DFT results

the gas-phase reaction CH3C(O)OH + Si(CH3)(OSiH3)3 → CH4 + Si(OSiH3)3(OC(O)(CH3)) (second reactant: a molecular model of a methyl; surface modeled: a low-k organosilicate) was studied in PW6B95-D3(BJ)//ωB97X-D3(BJ) (remark: not checked against measurements), where its reaction enthalpy ΔHr (298 K) equals -109.2 kJ/mol.
Within rev-vdW-DF2//PBE0-D3(BJ), the gas-phase reaction Sc(Me-amd)3 → Sc(CH3NC(CH3)NCH2)(Me-amd)2 + H (Me-amd: N,N'-dimethylacetamidinate) (remark: not checked against measurements) is found to have a heat of reaction, ΔH, at 298 K of 340.8 kJ/mol.
Within PBE0-D3(BJ), the gas-phase reaction BiH3 → BiH + H2 (remark: not checked against measurements; spin-orbit coupling is treated only roughly) is found to have a ΔrH(298 K) of 23.9 kJ/mol and a ΔrS(298 K, 1 bar) of 104 J/(mol K).
the gas-phase protolysis Ru(EtCp)2 + HCOOH → Ru(EtCp)(HCOO) + EtCpH (EtCpH: 1-ethylcyclopentadiene) was studied in ωB97M-V//ωB97X-D3(BJ) (remark: this method missed its lab check on transition metals' reaction enthalpies), where its reaction enthalpy ΔHr (298 K) equals 194.6 kJ/mol, its ΔG_rxn (100 °C, 1 bar) equals 177.5 kJ/mol, its ΔG_rxn (200 °C, 1 bar) equals 173.1 kJ/mol, its ΔG_rxn (300 °C, 1 bar) equals 168.7 kJ/mol and its ΔG_rxn (400 °C, 1 bar) equals 164.4 kJ/mol.
Within CCSD(T)//PBE0-D3(BJ), the gas-phase reaction Al(N(CH3)2)2Cp → Al(N(CH3)2)Cp + N(CH3)2 (remark: not checked against measurements) is found to have a heat of reaction, ΔH, at 298 K of 357.2 kJ/mol.
Within r²SCAN-D4//PBE0-D3(BJ), the gas-phase reaction SiH3(SiCl3) → SiH2 + SiHCl3 is found to have a ΔrH(298 K) of 250.6 kJ/mol.
Within r²SCAN+rVV10//PBE0-D3(BJ), the gas-phase reaction Al(CH3CH(CH2)CH3)2(CH2CHCH2) → AlH(CH3CH(CH2)CH3)(CH2CHCH2) + CH3C(CH2)CH3 (remark: the same calculation in ωB97M-V missed its lab check) is found to have a heat of reaction, ΔH, at 298 K of 102.0 kJ/mol.
the gas-phase reaction MoOBr → MoO + Br was studied in RPBE//PBE0-D3(BJ) (remark: not checked against measurements), where its heat of reaction, ΔH, at 298 K equals 382.3 kJ/mol.
Within PW6B95-D3(BJ)//ωB97X-D3(BJ), the gas-phase reaction WCl5 + SiH3OSiOSiH3 → W(SiCl(OSiH3)2)Cl4 (second reactant: a molecular model of a twofold Si, which is a silylene; surface modeled: silica) (remark: not checked against measurements; the new group bends back onto the metal, which a surface may not allow; strong spin-orbit coupling is left out; the bond is only partly broken in the product) is found to have a reaction enthalpy ΔHr (298 K) of -188.7 kJ/mol.
the ligand redistribution NbBr5(g) + Si2H6(g) → NbHBr4(g) + SiH3SiH2Br(g) was studied in CCSD(T)//ωB97X-D3(BJ) (remark: not checked against measurements), where its reaction enthalpy ΔHr (298 K) equals 13.4 kJ/mol.
Within ωB97M-V//ωB97X-D3(BJ), the gas-phase abstraction Ru(CH2CHCHCH2)(PhEt) + H → Ru(cyclo[C(CHCH3)CHCHCHCHCH])(CH2CHCHCH2) + H2 (PhEt: ethylbenzene) (remark: this method missed its lab check on transition metals' reaction enthalpies) is found to have a reaction enthalpy ΔHr (298 K) of -53.7 kJ/mol, a ΔG_rxn (100 °C, 1 bar) of -62.2 kJ/mol, a ΔG_rxn (200 °C, 1 bar) of -64.9 kJ/mol, a ΔG_rxn (300 °C, 1 bar) of -67.8 kJ/mol and a ΔG_rxn (400 °C, 1 bar) of -70.8 kJ/mol.
the gas-phase reaction Sn(tBu)Cl3 → SnHCl3 + Me2C=CH2 was studied in CCSD(T)//PBE0-D3(BJ) (remark: not checked against measurements), where its ΔrH(298 K) equals 122.1 kJ/mol.
Within optB88-vdW//PBE0-D3(BJ), the gas-phase reaction Al(CH2CHCH2)I2 → Al(CH2CHCH2)I + I (remark: not checked against measurements) is found to have a heat of reaction, ΔH, at 298 K of 300.5 kJ/mol.
the gas-phase reaction Cu(hfac)(cod) → Cu(hfac) + cod (cod: 1,5-cyclooctadiene, hfac: hexafluoroacetylacetonate) was studied in ωB97M-V//PBE0-D3(BJ) (remark: not checked against measurements), where its heat of reaction, ΔH, at 298 K equals 173.6 kJ/mol.
Within r²SCAN-D4//PBE0-D3(BJ), the gas-phase reaction Hf(NMe2)3(OMe) → HfH(NMe2)3 + HCHO (remark: not checked against measurements) is found to have a ΔrH(298 K) of 258.0 kJ/mol.
the gas-phase reaction Al(C2H5)2(hfac) → Al(C2H5)2 + hfac (hfac: hexafluoroacetylacetonate) was studied in r²SCAN+rVV10//PBE0-D3(BJ) (remark: not checked against measurements), where its heat of reaction, ΔH, at 298 K equals 577.5 kJ/mol.
Within PW6B95-D3(BJ)//ωB97X-D3(BJ), the gas-phase ligand exchange WH2Cp2 + Zn(C2H5)2 → WH(C2H5)Cp2 + ZnH(C2H5) (remark: not checked against measurements) is found to have a reaction enthalpy ΔHr (298 K) of 41.1 kJ/mol.
Within PW6B95-D3(BJ)//ωB97X-D3(BJ), the gas-phase reaction SiCl3(CH2CH2CH3) + SiH(OSiH3)3 → SiHCl2(CH2CH2CH3) + SiCl(OSiH3)3 (second reactant: a molecular model of a hydride; surface modeled: silica) (remark: not checked against measurements) is found to have a reaction enthalpy ΔHr (298 K) of -3.7 kJ/mol.
Within r²SCAN-D4//ωB97X-D3(BJ), the formation of MoO2Br and SiH3Br from MoO2Br2 and SiH3 via gas-phase abstraction (remark: the same calculation in ωB97M-V missed its lab check on transition metals' reaction enthalpies) is found to have a reaction enthalpy ΔHr (298 K) of -8.1 kJ/mol.
the gas-phase reaction CH3F → CHF + H2 was studied in rev-vdW-DF2//PBE0-D3(BJ) (remark: not checked against measurements), where its heat of reaction, ΔH, at 298 K equals 379.0 kJ/mol.
the gas-phase reaction AlH2(EtCp) → AlH(EtCp) + H was studied in RPBE//PBE0-D3(BJ) (remark: not checked against measurements), where its heat of reaction, ΔH, at 298 K equals 304.3 kJ/mol.
the gas-phase reaction SnMe3(NHEt) → SnHMe3 + HN=CHMe was studied in ωB97M-V//PBE0-D3(BJ) (remark: not checked against measurements), where its ΔrH(298 K) equals 84.5 kJ/mol, its G(products) − G(reactants) at 298 K and 1 bar equals 39 kJ/mol, its G(products) − G(reactants) at 500 K and 1 bar equals 6 kJ/mol and its G(products) − G(reactants) at 700 K and 1 bar equals -27 kJ/mol.
SiCl4 + SiCl2 → Si2Cl6 (insertion, gas phase) was studied in PBE0-D3(BJ)//ωB97X-D3(BJ), where its reaction enthalpy ΔHr (298 K) equals -158.4 kJ/mol.
the gas-phase reaction AsCl3 + HF → AsFCl2 + HCl was studied in ωB97M(2)//PBE0-D3(BJ), where its ΔrH(298 K) equals -2.3 kJ/mol.
the gas-phase reaction BiH2(OMe) → BiH + MeOH was studied in CCSD(T)//PBE0-D3(BJ) (remark: not checked against measurements; spin-orbit coupling is treated only roughly), where its ΔrH(298 K) equals -0.7 kJ/mol.
Within PBE0-D3(BJ)//ωB97X-D3(BJ), the silyl-transfer reaction SiF4 + SiH4 → SiH3SiF3 + HF in the gas phase (remark: not checked against measurements) is found to have a reaction enthalpy ΔHr (298 K) of 138.9 kJ/mol.
Within r²SCAN-D4//PBE0-D3(BJ), the gas-phase reaction Al(CH3O)Cl2 → Al(HCHO)Cl + HCl (remark: not checked against measurements) is found to have a heat of reaction, ΔH, at 298 K of 376.7 kJ/mol.
the gas-phase reaction SnH3(iPr) → SnH2 + C3H8 was studied in CCSD(T)//PBE0-D3(BJ) (remark: not checked against measurements), where its ΔrH(298 K) equals 48.1 kJ/mol.
HfF4 + SiH2 → Hf(SiH2F)F3 (insertion, gas phase) was studied in PBE0-D3(BJ)//ωB97X-D3(BJ) (remark: the same calculation in ωB97M-V missed its lab check on transition metals' reaction enthalpies), where its reaction enthalpy ΔHr (298 K) equals -134.1 kJ/mol.
the gas-phase reaction SnMe3(NEtMe) → SnHMe3 + MeN=CHMe was studied in ωB97M-V//PBE0-D3(BJ) (remark: not checked against measurements), where its ΔrH(298 K) equals 71.6 kJ/mol, its G(products) − G(reactants) at 298 K and 1 bar equals 22 kJ/mol, its G(products) − G(reactants) at 500 K and 1 bar equals -14 kJ/mol and its G(products) − G(reactants) at 700 K and 1 bar equals -49 kJ/mol.
Within PBE0-D3(BJ)//ωB97X-D3(BJ), the oxidative addition Pt(CH3)2(CO)(g) + NH3(g) → PtH(CH3)2(NH2)(CO)(g) (remark: the same calculation in ωB97M-V missed its lab check on transition metals' reaction enthalpies; a species has a lower, rearranged form) is found to have a reaction enthalpy ΔHr (298 K) of 46.7 kJ/mol.
Within PBE0-D3(BJ), the gas-phase reaction SiH3(NHEt) → SiH4 + HN=CHMe (remark: not checked against measurements) is found to have a ΔrH(298 K) of 138.2 kJ/mol and a ΔrS(298 K, 1 bar) of 134 J/(mol K).